scalar-relativistic r²SCAN gives a two-atom system of uncharged Tc and Ir in free space (lowest electronic state identified) an energy of the next electron configuration found above the lowest (0.8 Å apart) of 0.34 eV, an energy of the next electron configuration found above the lowest (0.9 Å apart) of 0.48 eV, an energy of the next electron configuration found above the lowest (1 Å apart) of 0.23 eV, an energy of the next electron configuration found above the lowest (1.1 Å apart) of 0.08 eV, an energy of the next electron configuration found above the lowest (1.2 Å apart) of 0.18 eV and an energy of the next electron configuration found above the lowest (1.3 Å apart) of 0.60 eV.
ωB97M-V//ωB97X-D3(BJ) predicts that the gas-phase dissociation SbMe2(NCO)⁺ → SbMe2⁺ + NCO (remark: not checked against measurements) has a dissociation energy at 0 K of 2.41 eV.
r²SCAN+rVV10 predicts that an unsupported (111) nanosheet comprising 3 cationic layers of orthorhombic Pca21-ZrO₂ (polar axis ∥ c, surface O-to-F exchange (2 F per O) at a coverage of 4 exchanged O per 46 Å² on each face) (remark: not checked against measurements; it may have no barrier to the lower form; only metastable) has a mean bond length of F bound to 2 cations (inside the film) of 2.18 Å and a mean Bader charge of F bound to 2 cations (inside the film) of -0.81 e.
r2SCAN gives a hydrogen interstitial defect complexed with a hydrogen interstitial defect in wurtzite aluminum nitride (lowest-energy structure taken separately for each charge) (remark: not checked against measurements) a relaxation volume (charge 0) of 4.7 Å³, a slope of the formation energy with tensile biaxial strain in the (001) plane (charge 0) of -83 meV/% and a slope of the formation energy with tensile strain under uniaxial stress along [100] (charge 0) of -30 meV/%.
PBE0-D3(BJ) gives the gas-phase reaction GeH4 + HF → GeH3F + H2 (remark: a structure keeps a stray imaginary mode) a magnitude of the transition state's imaginary frequency of 1165 cm-1, a F-H distance in the transition state (breaking bond) of 1.268 Å, a Ge-H distance in the transition state (breaking bond) of 1.858 Å, a H-H distance in the transition state (forming bond) of 0.924 Å and a Ge-F distance in the transition state (forming bond) of 2.057 Å.
r²SCAN with HSE06 band edges gives a silicon interstitial defect in YAG (YAG) [Ia3̄d] (atoms exchanged with reservoirs of the pure elements) (remark: a lower state may be missing; an unsure finite-size correction; not checked against measurements) a formation energy with Fermi level in mid gap of 2.63 eV and a most stable charge with Fermi level in mid gap of 4 e.
rev-vdW-DF2//r²SCAN+rVV10 predicts that the etch reaction HfF4(s) + 3 HNMe2(g) → HfF(NMe2)3(g) + 3 HF(g) of crystalline HfF₄ [C2/c] (remark: only r2SCAN+rVV10 has a lab check's verdict) has an overall reaction energy per atom removed of 5.28 eV.
ωB97M-V/SMD//B3LYP-D4 gives the first transition state in the aqueous cleavage of the Si-O bond of Si(OH)-O at a corner of the cage Si4O6, whose other corners bear H (a cluster model of SiO2) by HF with H3O⁺ (3 further explicit waters, etchant at 1 mol/L, its parts already together, associative path; at this point: Si-F forms and H transfer) a Si-O Wiberg bond order (bond to the leaving group) of 0.66, an intrinsic atomic orbital charge on the central Si of 1.90 e, an intrinsic atomic orbital charge on the leaving O of -1.01 e and a Si-F Wiberg bond order (forming bond) of 0.20.
transition-state theory on r²SCAN+rVV10 predicts that Ru/Ta(2 ML)/W(110) (single adatom, pseudomorphic film) (remark: not checked against measurements; the added element's arrangement is assumed) has a rate per path of hopping in the easiest direction (25 °C) of 53 s⁻¹, a rate per path of hopping in the easiest direction (100 °C) of 6900 s⁻¹, a rate per path of hopping in the easiest direction (250 °C) of 1.8e+06 s⁻¹ and a rate per path of hopping in the easiest direction (400 °C) of 3.8e+07 s⁻¹.
rev-vdW-DF2//r²SCAN+rVV10 predicts that the reaction SiMe3(NHSiMe3) → hmds* + H* (by N-H scission; SiMe3(NHSiMe3) = hexamethyldisilazane) on bare Cu(111) (0.88 nm² cell) (remark: not checked against measurements) has a reaction energy (from the separated reactants to the adsorbed products, with the surface annealed) of 0.58 eV.
harmonic transition-state theory on optB88-vdW//rev-vdW-DF2 gives Ni(CH₃N(CH₃)CH₂CHN(CH₃)CH₃)* → Ni* + CH₃N(CH₃)CH₂CHN(CH₃)CH₃* on the Si-terminated NiSi₂(111) surface (remark: the same calculation in rev-vdW-DF2 missed its lab check on barriers; an earlier saddle may be higher) a log10 of the forward rate constant in s⁻¹ (200 °C) of 4.6, a log10 of the forward rate constant in s⁻¹ (300 °C) of 6.2, a log10 of the forward rate constant in s⁻¹ (400 °C) of 7.3 and a log10 of the backward rate constant in s⁻¹ (300 °C, per site at unit coverages) of 7.3.
rev-vdW-DF2 gives the band of the symmetric Mo-Cl stretch of Cl bonded to Mo (one mode per cell) at the reacting site before the step N-MoCl4* + NH3 → N-MoCl3(NH2)* + HCl (earlier: MoCl5 binds at N-H and loses Cl as HCl; one surface proton had also moved) on β-Si₃N₄(0001) with surface densities of 6.0 nm⁻² for NH₂ and 6.0 nm⁻² for NH (in-plane cell area of 1.5 nm²) (remark: such values missed their lab check in r2SCAN+rVV10; less sure, as it couples to atoms that were held) a harmonic wavenumber of 340 cm-1.
r²SCAN with half a core hole gives an O atom (neighbours Ga at 1.86 Å (which has 4 O), Zn at 2.02 Å (4 O), Zn at 2.08 Å (4 O), Zn at 2.17 Å (4 O); 2.56 Å from the defect) at an O vacancy (charge +2; the missing O was bonded to 1 In and 2 Ga; nearest metals Ga at 2.4 Å, Zn at 2.7 Å, Ga at 2.7 Å, In at 2.8 Å and Zn at 2.8 Å) in melt-quenched amorphous InGaZnO₄ (quench rate 3 K/ps) (smeared by 1 eV, energy axis anchored to the peak position measured for ZnO) (remark: such values missed their lab check; a learned potential made the glass) an onset of the O K-edge absorption (where the cross-section reaches 0.25 Mb) of 532.12 eV, a centroid of the O K-edge absorption (over 528 to 548 eV) of 538.72 eV, a peak energy of the O K-edge absorption (1st of 5 peaks) of 534.4 eV, a peak energy of the O K-edge absorption (2nd of 5 peaks) of 535.9 eV, a peak energy of the O K-edge absorption (3rd of 5 peaks) of 539.7 eV and a peak energy of the O K-edge absorption (4th of 5 peaks) of 543.1 eV.
transition-state theory on rev-vdW-DF2//r²SCAN+rVV10 predicts that the reaction GeH4(g) + Cl* → H* + GeH3Cl(g) (exchange with a surface group; the two bonds swap partners) at a surface Si atom on Cl-covered Si0.75Ge0.25(001)-2×1, strained to the lattice of Si (−1.0%) (2.36 nm² cell) (remark: not checked against measurements; one random arrangement of the alloy) has a log10 of the rate of crossing the barrier in s⁻¹ (from the gas at 1 Torr, per free site, 400 °C) of -7.6, a log10 of the rate of crossing the barrier in s⁻¹ (from the gas at 1 Torr, per free site, 600 °C) of -5.1, a log10 of the rate of crossing the barrier in s⁻¹ (from the gas at 1 Torr, per free site, 800 °C) of -3.5 and a log10 of the rate of crossing the barrier in s⁻¹ (from the gas at 1 Torr, per free site, 1000 °C) of -2.4.
HSE06+rVV10 on r²SCAN+rVV10 geometries predicts that single Au atom on freestanding 1T-TiS₂ monolayer with two S vacancies at nearest sites on opposite faces (remark: the same calculation in r2SCAN+rVV10 missed its lab check; the empty opening is metastable) has a binding energy (at its deepest site, against the free atom, positive if bound) of 3.43 eV, an energy relative to the free atom (at the transition state for passing through) of -1.91 eV, an energy relative to an adatom on the pristine sheet (at its deepest site) of -1.95 eV and an energy relative to an adatom on the pristine sheet (at the transition state for passing through) of -0.43 eV.
r²SCAN ΔSCF on r²SCAN+rVV10 geometries predicts that a Cl atom (bonded to Ta; Cl-Ta 2.35 Å; one of 4 alike) of intact adsorbed TaCl5 on α-cristobalite SiO2(101) with 4.9 single silanols per nm² (coverage 0.61 per nm²) (remark: not checked against measurements) has a core-level Cl 2p3/2 binding-energy shift (relative to Cl bonded to Ta in gaseous TaCl5, 2.27 Å from its heavy neighbour) of -1.50 eV, an initial-state part of the Cl 2p3/2 shift (relative to Cl bonded to Ta in gaseous TaCl5, 2.27 Å from its heavy neighbour) of -0.83 eV and a final-state (screening) part of the Cl 2p3/2 shift (relative to Cl bonded to Ta in gaseous TaCl5, 2.27 Å from its heavy neighbour) of -0.67 eV.